With DFT-r2SCAN, we obtain for SrPd5Si2 (Immm, No. 71) an interband imaginary permittivity ε″ at 0.5 eV of 50, an interband imaginary permittivity ε″ at 0.75 eV of 45, an interband imaginary permittivity ε″ at 1 eV of 33, an interband imaginary permittivity ε″ at 1.25 eV of 25, an interband imaginary permittivity ε″ at 1.5 eV of 24 and an interband imaginary permittivity ε″ at 2 eV of 17.
Calculations on Y4P3S (I4/mmm, No. 139) with DFT-r2SCAN yield an interband imaginary permittivity ε″ at 3 eV of 7.5 and an interband imaginary permittivity ε″ at 5 eV of 8.1.
Calculations on Y2Cu5Al5 (Pmmm) with DFT-r2SCAN yield an interband imaginary permittivity ε″ at 0.5 eV of 36, an interband imaginary permittivity ε″ at 0.75 eV of 18, an interband imaginary permittivity ε″ at 1 eV of 15, an interband imaginary permittivity ε″ at 1.25 eV of 16, an interband imaginary permittivity ε″ at 1.5 eV of 19 and an interband imaginary permittivity ε″ at 2 eV of 21.
With DFT-r2SCAN, we obtain for LaPd2Sn2 (P4/nmm, No. 129) an interband imaginary permittivity ε″ at 3 eV of 9.1 and an interband imaginary permittivity ε″ at 5 eV of 7.4.
Calculations on SrNiZn (C2/m, No. 12) with DFT-r2SCAN yield an interband imaginary permittivity ε″ at 3 eV of 8.9 and an interband imaginary permittivity ε″ at 5 eV of 2.9.
With DFT-r2SCAN, we obtain for Y5Ni2Bi (I4/mcm, No. 140) an interband imaginary permittivity ε″ at 0.5 eV of 71, an interband imaginary permittivity ε″ at 0.75 eV of 44, an interband imaginary permittivity ε″ at 1 eV of 31, an interband imaginary permittivity ε″ at 1.25 eV of 26, an interband imaginary permittivity ε″ at 1.5 eV of 19 and an interband imaginary permittivity ε″ at 2 eV of 15.
Calculations on NbAuAl (I4mm, No. 107) with DFT-r2SCAN yield an interband imaginary permittivity ε″ at 0.5 eV of 30, an interband imaginary permittivity ε″ at 0.75 eV of 36, an interband imaginary permittivity ε″ at 1 eV of 31, an interband imaginary permittivity ε″ at 1.25 eV of 33, an interband imaginary permittivity ε″ at 1.5 eV of 30 and an interband imaginary permittivity ε″ at 2 eV of 23.
With r2SCAN+rVV10, we obtain for NiGaTe (R-3m) an interband imaginary permittivity ε″ at 0.5 eV of 25, an interband imaginary permittivity ε″ at 0.75 eV of 24, an interband imaginary permittivity ε″ at 1 eV of 18, an interband imaginary permittivity ε″ at 1.25 eV of 15, an interband imaginary permittivity ε″ at 1.5 eV of 14 and an interband imaginary permittivity ε″ at 2 eV of 13.
Calculations on ErPdP (Pnma) with DFT-r2SCAN yield an interband imaginary permittivity ε″ at 0.5 eV of 7.5, an interband imaginary permittivity ε″ at 0.75 eV of 9.2, an interband imaginary permittivity ε″ at 1 eV of 12, an interband imaginary permittivity ε″ at 1.25 eV of 9.4, an interband imaginary permittivity ε″ at 1.5 eV of 11 and an interband imaginary permittivity ε″ at 2 eV of 16.
Calculations on Y2Rh4Ga5 (Fmmm) with DFT-r2SCAN yield an interband imaginary permittivity ε″ at 0.5 eV of 73, an interband imaginary permittivity ε″ at 0.75 eV of 43, an interband imaginary permittivity ε″ at 1 eV of 23, an interband imaginary permittivity ε″ at 1.25 eV of 22, an interband imaginary permittivity ε″ at 1.5 eV of 22 and an interband imaginary permittivity ε″ at 2 eV of 17.
With DFT-r2SCAN, we obtain for HfZr2Al (P4/mmm, No. 123) an interband imaginary permittivity ε″ at 0.5 eV of 31, an interband imaginary permittivity ε″ at 0.75 eV of 43, an interband imaginary permittivity ε″ at 1 eV of 35, an interband imaginary permittivity ε″ at 1.25 eV of 34, an interband imaginary permittivity ε″ at 1.5 eV of 29 and an interband imaginary permittivity ε″ at 2 eV of 23.
Calculations on Ni5GaAs2 (Immm, No. 71) with DFT-r2SCAN yield an interband imaginary permittivity ε″ at 0.5 eV of 70, an interband imaginary permittivity ε″ at 0.75 eV of 66, an interband imaginary permittivity ε″ at 1 eV of 38, an interband imaginary permittivity ε″ at 1.25 eV of 32, an interband imaginary permittivity ε″ at 1.5 eV of 27 and an interband imaginary permittivity ε″ at 2 eV of 15.